{"compound": "H4MnO2F2", "space_group": "C2/m, #12", "method": "r²SCAN+rVV10", "avg. NN distance at the Mn site (4 neighbors) [Å]": 2.114}
{"compound": "Mg2MnCdSeTe3", "space_group": "Pm, #6", "method": "HSE06", "remark": "not the ground state", "avg. NN distance at the Mn site (4 neighbors) [Å]": 2.718}